## α-elemental tin (space group Fd-3m, cubic), substitutional Mg dopant (Mg(Sn)), 1 in 32
MACE-MPA-0 (machine-learned potential) results
substitutional energy: 0.22 eV

## Pd-Sn compound PdSn4 (space group P4/nbm, tetragonal), (101) surface, 8.5 Å film
rev-vdW-DF2 results
remark: doubtful: it includes the strain energy of another functional's geometry
surface energy per unit area: 0.62 J m-2

## lanthanum silver aluminum germanide La3AgAl3Ge2 (space group P-62m, hexagonal), (10-10) surface, 18.9 Å film
r²SCAN results
average nearest-neighbour interatomic distance: 2.855 Å
vertical distance between the film's topmost and bottommost nuclei: 18.01 Å
minimum distance between any two atoms: 2.613 Å

## gold silver germanide Au6Ag2Ge (space group Cmmm, orthorhombic), (010) surface, 7.0 Å film
HSE06 results
remark: doubtful: it includes the strain energy of another functional's geometry
surface energy per unit area: 0.90 J m-2

## Sr2Ir2GaSi (space group P4mm)
vdW-DF-cx results
density of states within about 0.4 eV of the Fermi energy: 0.458 states/eV per atom

## iron cobalt germanide FeCo3Ge (space group Cmcm, orthorhombic), (001) surface, 4.0 Å film
PBEsol+DMFT results
maximum PM-phase persistent d-shell moment: 2.686 μB
largest instantaneous d-electron local moment: 2.857 μB

## La-Ni-Sn compound La3NiSn (space group P63/mmc, hexagonal), Cd dopant on a Sn site (Cd(Sn)), 1 in 6
PBEsol results
substitutional energy: 1.11 eV

## Sc-Rh-Ga compound ScRh6Ga5 (space group C2/m, monoclinic), Zn dopant on a Ga site (Zn(Ga)) (site 3 of 3), 1 in 15
r2SCAN+SOC results
remark: doubtful: it includes the strain energy of another functional's geometry
substitutional energy: -0.03 eV

## niobium oxydibromide (NbOBr2) (space group C2, monoclinic), sheet, 1 layer
r2SCAN+D3(BJ)-ATM results
valence band maximum below the vacuum level: 5.96 eV

## Zn2AlGa3Se4S4 (space group P222, orthorhombic)
MS1 results
volume: 22.7 Å^3/atom

## potassium thulium sulfide KTmS2 (space group R-3m, rhombohedral)
PBEsol results
magnetization M: 0.50 μB/atom

## Hf2TlC MAX phase (10-10) surface, 14.3 Å film
PBEsol results
surface energy per unit area: 2.50 J m-2

## calcium oxide CaO3 (space group Aea2, orthorhombic)
PBEsol+D3(BJ) results
orientationally averaged effective hole mass (harmonic average): 1.982 m₀

## palladium aluminum germanide Pd7AlGe2 (space group I4/mmm, tetragonal), As dopant on a Ge site (As(Ge)), 1 in 6
PET-OMat-S (machine-learned potential) results
substitutional energy: 0.24 eV

## Mg2Cd8S6TeSe3 (space group Pm, monoclinic)
r²SCAN results
formation energy: -0.87 eV atom⁻¹

## LiMgSc8Ag2Zn4 (space group P2/m)
WC results
remark: doubtful: it includes the strain energy of another functional's geometry
ΔH_mix relative to MgSc4AgZn2 (R-3m) and LiSc4AgZn2 (R-3m): -0.012 meV/atom